Computed values

Crystal  Symmetry  Method  Formation energy [eV/atom]
Ta7Se2S  P4/nmm, No. 129  r2SCAN+rVV10  -0.53
GdBa35Ge16O4  Pm, No. 6  r2SCANh  -0.93
BaNbSbO6  P312  r2SCAN meta-GGA  -2.55
Ir4Mn  P2_1/c, No. 14  r2SCAN meta-GGA  -0.18